DFT results

SiO₂(101) (α-cristobalite, 4.9 single silanols/nm²), band of the antisymmetric N-C stretch of CH3 bonded to N (mixed with the rock of CH3 bonded to N; the lower in wavenumber of 2 such; one mode per cell) at the reacting site after the step O-H* + HfCp(NMe2)3 → O-Hf(NMe2)3* + CpH, 1.6 nm² supercell | PBEsol (remark: not checked against measurements; the product may have lower forms) | IR band intensity per simulation cell (electric field along the surface normal): 11 km/mol